First-principles data

When the Sr_La defect (8-fold site) in Sn4Pd2La3 [#12] (1 out of 12) is calculated with HSE, the density of states within about 0.4 eV of the Fermi energy is 0.415 states/eV per atom.